compound, system, theory, remark, result
"reconstructed, initially unterminated m-HfO2(001) with 2 F substituting for each O (2.8 per nm²)", "recoil ejection of HfF3 from the surface, outward-normal kick to the whole HfF3 group incl. shared ligands, 4 Hf-O and 3 F-Hf bonds to the surface, Hf 1.60 Å below the highest atom, 1.06 nm² cell, 0 K", r2SCAN+rVV10 on r2SCAN geometries, not checked against measurements, frozen-atom removal energy (to take neutral HfF3 far away with every atom frozen) 16.86 eV
"initially bare MgO(100), then modified (O replaced by 2 F: 2.8 per nm²)", "recoil ejection of F from the surface, kick along the outward normal to the F atom, which has 4 F-Mg bonds to the surface and lies 2.01 Å below the highest atom, 1.41 nm² cell at 0 K", r2SCAN+rVV10 on r2SCAN geometries, not checked against measurements, frozen-atom removal energy (to take neutral F far away with every atom frozen) 7.82 eV
clean Ru(0001) + 11.9 O/nm², "recoil ejection of RuO from the surface, RuO with its shared ligands kicked outward normal to the surface, its Ru bonded to 9 surface Ru and 2 surface O atoms, its O atoms making 2 bonds to surface Ru, Ru 1.20 Å under the uppermost atom, 0.76 nm², 0 K", RPBE on r2SCAN geometries, the same calculation in r2SCAN missed its lab check on differences between elements' cohesive energies, frozen-atom removal energy (to take neutral RuO far away with every atom frozen) 8.32 eV
"Cl-modified α-Al2O3(0001) (O → 2 Cl, 2.9 nm⁻², from the bare surface)", "recoil ejection of Cl from the surface, Cl atom 0.24 Å below the topmost atom, with 2 Cl-Al bonds to the surface, recoil along the outward surface normal, 1.37 nm² cell, 0 K", HSE06 on r2SCAN geometries, not checked against measurements, frozen-atom removal energy (to take neutral Cl far away with every atom frozen) 5.61 eV
"W(110)-(2×1)-O, 0.5 ML O in threefold hollow sites", "recoil ejection of W from the surface, outward normal recoil of W (10 W-W, 1 W-O surface bonds, depth 1.20 Å below the top atom), cell area 1.13 nm², 0 K", RPBE on r2SCAN geometries, the same calculation in r2SCAN missed its lab check on differences between elements' cohesive energies; the free atom's calculated spin isn't the real one's, frozen-atom removal energy (to take neutral W far away with every atom frozen) 9.16 eV
"reconstructed a-InGaZnO4 surface with OH, where F has displaced OH at 6.9 per square nanometre", "recoil ejection of GaF from the surface, kick along the outward normal to the group GaF as a whole with ligands that it shared with its neighbours, which has 3 Ga-O, 1 Ga-F and 1 F-In bonds to the surface and whose Ga lies 1.70 Å below the highest atom, 1.16 nm² cell at 0 K", HSE06 on r2SCAN geometries, not checked against measurements; a learned potential made the glass, frozen-atom removal energy (to take neutral GaF far away with every atom frozen) 9.38 eV
clean Cu(110) + 2.8 S/nm², "recoil ejection of S from the surface, S knocked outward at 0° to the surface normal, no atom higher, 5 S-Cu bonds to the substrate, 0.72 nm² supercell at 0 K", r2SCAN, this method missed its lab check on differences between elements' cohesive energies, frozen-atom removal energy (to take neutral S far away with every atom frozen) 5.19 eV
"TiN(100), initially bare, with N swapped for 2 O at 5.6 nm⁻²", "recoil ejection of Ti from the surface, kick along the outward normal to the Ti atom, which has 1 Ti-N and 4 Ti-O bonds to the surface and is outermost, 0.71 nm² cell at 0 K", PBEsol on r2SCAN geometries, not checked against measurements; the free atom's calculated spin isn't the real one's, frozen-atom removal energy (to take neutral Ti far away with every atom frozen) 16.10 eV
(2×1)-reconstructed silicon (100) surface with one chlorine atom bonded to each dimer atom, "recoil ejection of SiCl from the surface, whole-group recoil of SiCl (3 Si-Si bonds to the surface, Si depth 1.94 Å below the highest atom), polar angle 50° from the outward normal, random unblocked azimuth, 1.18 nm² cell, 0 K", r2SCAN, this method missed its lab check on differences between elements' cohesive energies, frozen-atom removal energy (to take neutral SiCl far away with every atom frozen) 6.23 eV
H-terminated 4H-SiC(0001) with one H bonded to every topmost Si, "recoil ejection of C from the surface, C recoil at polar 50° from the outward normal, random open azimuth, C 2.10 Å below the topmost atom with 4 bonds to surface Si atoms, 0.98 nm² slab cell, 0 K", r2SCAN, not checked against measurements, frozen-atom removal energy (to take neutral C far away with every atom frozen) 13.23 eV
"reconstructed amorphous SiO2 surface with free OH, with 5.5 HF/nm² added", "recoil ejection of HF from the surface, 1.45 nm² cell at 0 K, HF (no covalent bonds to the surface, F 2.78 Å under the highest atom) kicked as a whole along the outward normal", RPBE on r2SCAN geometries, not checked against measurements; a learned potential made the glass, frozen-atom removal energy (to take neutral HF far away with every atom frozen) 0.21 eV
clean Mo(100) + 1.3 F/nm², "recoil ejection of MoF from the surface, kick along the outward normal to the group MoF as a whole with ligands that it shared with its neighbours, which has 9 Mo-Mo and 1 F-Mo bonds to the surface and whose Mo lies 1.69 Å below the highest atom, 0.79 nm² cell at 0 K", r2SCAN+rVV10 on r2SCAN geometries, the same calculation in r2SCAN missed its lab check on differences between elements' cohesive energies, frozen-atom removal energy (to take neutral MoF far away with every atom frozen) 7.93 eV
"a-Si2N2O bearing 1.7 NH2, 3.4 OH and 3.4 NH per nm²", "recoil ejection of Si(OH) from the surface, kick away from the surface along its normal, on Si(OH) as a whole, 1 Si-O and 2 Si-N anchoring bonds, Si 2.26 Å below the topmost atom, 1.18 nm² cell, 0 K", r2SCAN, not checked against measurements; a learned potential made the glass, frozen-atom removal energy (to take neutral Si(OH) far away with every atom frozen) 13.70 eV
pristine α-MoO3(010), "recoil ejection of O from the surface, O atom 1.95 Å below the topmost atom, with 2 O-Mo bonds to the surface, recoil along the outward surface normal, 1.29 nm² cell, 0 K", RPBE on r2SCAN geometries, not checked against measurements, frozen-atom removal energy (to take neutral O far away with every atom frozen) 6.71 eV
"chlorinated rutile TiO2(110), with 2.6 terminal Cl and 2.6 bridging Cl per nm²", "recoil ejection of TiCl from the surface, entire TiCl fragment knocked perpendicularly away from the surface, initially held by 5 Ti–O bonds with its Ti atom 2.21 Å lower than the highest atom, lateral cell area 1.15 nm², 0 K", PBEsol on r2SCAN geometries, not checked against measurements, frozen-atom removal energy (to take neutral TiCl far away with every atom frozen) 16.45 eV
clean Ge(100)-p(2×2) buckled-dimer surface after addition of 3.1 Cl atoms per nm², "recoil ejection of GeCl from the surface, whole GeCl group kicked along the outward surface normal, 3 Ge–Ge bonds to the surface, group's Ge atom 2.03 Å below the topmost atom, 1.28 nm² cell, 0 K", RPBE on r2SCAN geometries, the same calculation in r2SCAN missed its lab check on differences between elements' cohesive energies, frozen-atom removal energy (to take neutral GeCl far away with every atom frozen) 3.65 eV
"initially bare Al(111), then modified (added O: 7.3 per nm²)", "recoil ejection of O from the surface, kick along the outward normal to the O atom, which has 3 O-Al bonds to the surface and is outermost, 0.83 nm² cell at 0 K", r2SCAN, this method missed its lab check on differences between elements' cohesive energies, frozen-atom removal energy (to take neutral O far away with every atom frozen) 8.28 eV
clean (110) surface of RuO2, "recoil ejection of O from the surface, O knocked outward at 0° to the surface normal, no atom higher, 2 O-Ru bonds to the substrate, 1.18 nm² supercell at 0 K", PBEsol on r2SCAN geometries, not checked against measurements, frozen-atom removal energy (to take neutral O far away with every atom frozen) 6.23 eV
"(10-10) facet of β-Si3N4, bare before replacement of 2 N by 3 O at 3.0 nm⁻²", "recoil ejection of Si from the surface, outward normal kick, Si site with 2 Si-N and 2 Si-O bonds to the surface, 0.88 Å down from the uppermost atom, 1.32 nm² surface cell at 0 K", HSE06 on r2SCAN geometries, not checked against measurements, frozen-atom removal energy (to take neutral Si far away with every atom frozen) 17.21 eV
bare NiAl(110), "recoil ejection of Ni from the surface, kick along the outward normal to the Ni atom, which has 4 Ni-Ni and 6 Ni-Al bonds to the surface and lies 0.17 Å below the highest atom, 0.92 nm² cell at 0 K", PBEsol on r2SCAN geometries, not checked against measurements, frozen-atom removal energy (to take neutral Ni far away with every atom frozen) 6.77 eV
bare GaP(110), "recoil ejection of P from the surface, kick along the outward normal to the P atom, which has 4 P-Ga bonds to the surface and lies 2.13 Å below the highest atom, 1.25 nm² cell at 0 K", HSE06 on r2SCAN geometries, not checked against measurements, frozen-atom removal energy (to take neutral P far away with every atom frozen) 7.22 eV
AlN (10-10) bearing one OH on every topmost Al atom and one H on every topmost N atom, "recoil ejection of H from the surface, H recoil perpendicular to and away from the surface, outermost site, 1 H–O surface bond, cell area 0.93 nm², 0 K", RPBE on r2SCAN geometries, not checked against measurements, frozen-atom removal energy (to take neutral H far away with every atom frozen) 5.34 eV
"fluorinated wurtzite ZnO(0001), with 5.6 bridging F per nm²", "recoil ejection of ZnF from the surface, kick away from the surface along its normal, on ZnF as a whole incl. bridging ligands, 3 Zn-O, 1 Zn-F and 2 F-Zn anchoring bonds, Zn 1.10 Å below the topmost atom, 1.08 nm² cell, 0 K", r2SCAN+rVV10 on r2SCAN geometries, not checked against measurements, frozen-atom removal energy (to take neutral ZnF far away with every atom frozen) 8.79 eV
clean (100) surface of TiC, "recoil ejection of Ti from the surface, Ti atom 0.10 Å below the topmost atom, with 5 Ti-C bonds to the surface, recoil along the outward surface normal, 0.75 nm² cell, 0 K", RPBE on r2SCAN geometries, not checked against measurements; the free atom's calculated spin isn't the real one's, frozen-atom removal energy (to take neutral Ti far away with every atom frozen) 12.71 eV